r²SCAN+rVV10 run on Si(100)-2×1:H, with a single H on every dimer atom, reaction Si-H* + MoOCl4 → Si-Cl* + MoHOCl3, 1.18 nm² supercell finished: Si–Cl separation at the saddle point for the bond that forms = 2.23 Å, Mo–H separation at the saddle point for the bond that forms = 1.80 Å, dTS(Si–H) of the bond cleaved in the reaction = 1.86 Å, TS imaginary frequency (lower bound) = 74 cm⁻¹
r²SCAN+rVV10 run on OH-covered SiO₂ (101) surface (α-cristobalite model) with 4.9 (Si-O)3Si-OH groups per nm², etch step (*NH)2(*O)SiF + HCl(g) → (*NH)(*O)SiClF···*NH2 (HCl adding across the Si-N back bond; NH in place of two of the site's O neighbours), 1.63 nm² surface cell (remark: the saddle covers only part of the step) finished: silicon-chlorine distance in the transition-state geometry, for the bond that forms = 2.80 Å, nitrogen-hydrogen distance in the transition-state geometry, for the bond that forms = 1.02 Å, Cl-H separation at the saddle point (bond broken in the reaction) = 2.41 Å, lower limit of the imaginary vibrational frequency at the transition state = 116 cm⁻¹